Calculated properties

Q: What does r2SCAN+rVV10 give for the reaction TaCl5 → TaCl4* + Cl* (dissociative adsorption) on bare Pt(111) (1.07 nm² cell) (remark: its electronic state is in doubt)?
A: The transition-state interatomic distance of the Ta–Cl bond broken in the reaction is 3.28 Å and the lower bound on the imaginary frequency of the transition state is 60 cm⁻¹.